Computed values

PBEsol gives Mg6InGa5 (space group C2/m) an electronic density of states near the Fermi level (within about 0.4 eV) of 0.350 states/eV per atom.
PBEsol predicts that FePd2Ni5(100) surface (space group #139) (7.3-Å-thick slab) has a work function of 4.97 eV.
PBEsol predicts that BaLaCuS3 (space group #63) has a strong-absorption onset (α = 10 μm⁻¹) of 2.781 eV, a reflectivity at 589 nm of 25.92 %, an index of refraction at 589 nm of 3.070, an extinction coefficient κ (λ = 589 nm) of 0.110, an index of refraction at 193 nm of 2.160 and an extinction coefficient κ (λ = 193 nm) of 1.766.
rVV10 gives La4HF3Cl8 (space group Imm2) a modulus of rigidity (Hill average) of 16.68 GPa, a modulus of elasticity (Hill average) of 42.74 GPa, a highest Γ-point phonon frequency of the simulation cell of 1071 cm^-1, a ΔH_mix relative to LaHCl2 (P63/mmc) and LaFCl2 (P63/mmc) of 2.266 meV atom⁻¹ and a VRH Poisson's ratio of 0.281.
PBEsol gives copper on the boron site in hexagonal Mg$_3$BN$_3$ (space group P6$_3$/mmc, No. 194) (1 of 6 replaced) a calculated largest energy gap near the Fermi level of 1.388 eV and a calculated E_LUMO − E_HOMO of 0.040 eV.
PBEsol predicts that a (100)-oriented film of SrCa2Zn2 (ca. 9 Å thick, in the ordered crystal's own setting) has a work function of 2.86 eV.
HSE06 gives BaPdZn2(001) surface (space group #63) (7.6-Å-thick slab) a work function of 3.35 eV.
MACE-MPA-0 (machine-learned potential) predicts that a neutral O vacancy in Lu2O2S (space group P-3m1) (30-atom cell, from the pure elements) has a ΔEf of 6.53 eV.
HSE06 predicts that HfTaVC2 (space group #160) has a calculated band gap of 0.00 eV.
PET-OMat-S (machine-learned potential) predicts that Ni2Se3 (space group #167) has a modulus of rigidity (Hill average) of 31.14 GPa, a modulus of elasticity (Hill average) of 84.35 GPa, a single-crystal elastic constant C11 of 156.5 GPa, a single-crystal elastic constant C12 of 75.43 GPa, a single-crystal elastic constant C13 of 81.30 GPa and a single-crystal elastic constant C33 of 101.7 GPa.
PET-OMat-S (machine-learned potential) gives Cs2AgIrCl6 (space group Fm-3m) a cell volume per atom of 27.8 Å³/atom.
HSE06 predicts that Sn5Ge6Si5 (space group P3m1) has an electronic density of states near the Fermi level (within about 0.4 eV) of 0.085 states/eV per atom.
PBEsol+DMFT gives Nb3MnSe6 (space group P6322) a largest lasting magnetic moment of any d shell in the paramagnetic regime of 4.223 μB and a largest unscreened (instantaneous) d-shell local moment of 4.290 μB.
r2SCAN gives MgPb4S4Se(100) surface (space group #44) (4.1-Å-thick slab) a calculated band gap of 2.14 eV.
HSE06 predicts that Mo5Cr3N8 (space group #25) has an electronic density of states near the Fermi level (within about 0.4 eV) of 0.357 states/eV per atom.
PBEsol predicts that MgNbCo2(110) surface (space group #225) (6.3-Å-thick slab) has a work function of 4.33 eV.
LDA predicts that SrCuAs(11-20) surface (space group #194) (4.2-Å-thick slab) (remark: doubtful: it includes the strain energy of another functional's geometry) has an E_surf of 0.99 J m⁻².
r2SCAN predicts that As substituting for N in MgZr3N (space group Pm-3m) (1 in 8) has an electronic density of states near the Fermi level (within about 0.4 eV) of 0.580 states/eV per atom.
HSE06 gives NaLiMgTe2 (space group #8) a theoretical density of 3.647 g cm⁻³, a mean nearest-neighbor separation of 2.851 Å and a mean interatomic distance between magnesium and its 4 nearest neighbouring atoms of 2.812 Å.
MACE-MPA-0 (machine-learned potential) predicts that a neutral Sr monovacancy (VSr) in SrPdIn (space group #157) (27-atom simulation cell, with respect to the elemental phases) has a ΔEf of 2.47 eV.
r2SCAN+rVV10 predicts that Co substituting for Ag in AgBC4N4 (space group P-43m) (1 in 4) has a total magnetic moment per cell of 2 μB and a largest single-site spin moment (m_max) of 1.975 μB.
HSE06 predicts that Pb substituting for Ga in Na5GaGe2 (space group P21/m) (1 in 4) has a calculated largest energy gap near the Fermi level of 0.283 eV and a calculated E_LUMO − E_HOMO of 0.000 eV.
r2SCAN+SOC predicts that the (001) surface of Ta5Mo2 (space group C2/m) (21.5 Å film) has a work function of 3.76 eV.
r2SCAN predicts that a Ge substitutional on Al (GeAl) in PtZn2Al (space group #194) (1 in every 8 substituted) has an electronic density of states near the Fermi level (within about 0.4 eV) of 0.195 states/eV per atom.